First-principles data

A Zn atom (bonded to 5 O; 3.65 Å from the defect) at interstitial H (charge -1; as H on metal; nearest metals Zn at 1.8 Å, In at 1.9 Å, In at 2.3 Å, Zn at 2.8 Å and Zn at 3.2 Å) in amorphous In-Zn oxide (In:Zn = 1:2) was studied in r2SCAN meta-GGA (remark: such values missed their lab check; a learned potential made the glass; usually not the lowest form at this charge; includes a lasting rearrangement of the glass), where its C_Q(⁶⁷Zn) equals 16.6 MHz and its EFG tensor asymmetry equals 0.83.